{"formula": "beta-Ga2O3", "sg": "C2/m", "case": "In on Ga's site next to S on O's site, charge +1, spin 1/2, on the O site with 3 Ga at a mean 1.91 Å and the Ga site with 6 O at a mean 2.00 Å, about C1 symmetry, nucleus: S with 2 Ga at 2.23 to 2.34 Å, 1 O at 2.39 Å and 1 In at 2.53 Å, part of the defect and with the most spin", "xc": "HSE06", "remark": "this charge is never the stable one; the isotropic part lacks core polarization", "isotropic ³³S hyperfine coupling a [MHz]": 107, "axial ³³S hyperfine coupling b (A∥ = a + 2b) [MHz]": 47.9}
{"formula": "wurtzite AlN", "case": "S-Ca pair (S_{N}–Ca_{Al}), charge +1, spin 1/2, about Cs symmetry, nucleus: S with 3 Al at 2.18 to 2.19 Å and 1 Ca at 2.47 Å, part of the defect, 3.52 Å from the atom with the most spin", "xc": "PBEsol on HSE06 geometries", "remark": "the isotropic part lacks core polarization", "isotropic ³³S hyperfine coupling a [MHz]": -0.71, "axial ³³S hyperfine coupling b (A∥ = a + 2b) [MHz]": 0.35}
{"formula": "ordered Hf0.5Zr0.5O2", "sg": "Pc", "case": "S at the O position, polar orthorhombic phase, Hf and Zr in alternate (001) planes, charge +1, spin 1/2, on the O site with 2 Hf and 1 Zr at a mean 2.11 Å, about C1 symmetry, nucleus: S with 2 Hf at 2.37 to 2.47 Å, 1 Zr at 2.50 Å and 2 O at 2.60 to 2.65 Å, part of the defect and with the most spin", "xc": "r2SCAN on HSE06 geometries", "remark": "this charge is never the stable one; the isotropic part lacks core polarization", "isotropic ³³S hyperfine coupling a [MHz]": 52.6, "axial ³³S hyperfine coupling b (A∥ = a + 2b) [MHz]": 64.7}
{"formula": "diamond-cubic Ge", "sg": "Fd-3m", "case": "Ga on Ge's site next to S on Ge's site, at the measured lattice, charge 0, spin 1/2, about C3v symmetry, nucleus: S with 3 Ge at 2.48 to 2.49 Å and 1 Ga at 2.52 Å, part of the defect, 2.48 Å from the atom with the most spin", "xc": "HSE06", "remark": "the cell is far too small for this state; sensitive to the k-mesh; the isotropic part lacks core polarization", "isotropic ³³S hyperfine coupling a [MHz]": 262, "axial ³³S hyperfine coupling b (A∥ = a + 2b) [MHz]": 4.86}